We ran r2SCAN+rVV10 on SiH<sub>2</sub>Cl<sub>2</sub>/NiAl(110), clean surface (molecular adsorption, coverage 1.08 nm⁻²) (remark: partly dissociated, with a bond stretched by over 18%) and found that its shortest bond length between an Si atom of the adsorbate and an Ni atom of the surface is 2.25 Å, its shortest bond length between an H atom of the adsorbate and an Ni atom of the surface is 1.53 Å, its largest Si-H bond length change, adsorbed minus free molecule is 0.301 Å and its largest Si-Cl bond length change, adsorbed minus free molecule is 0.040 Å.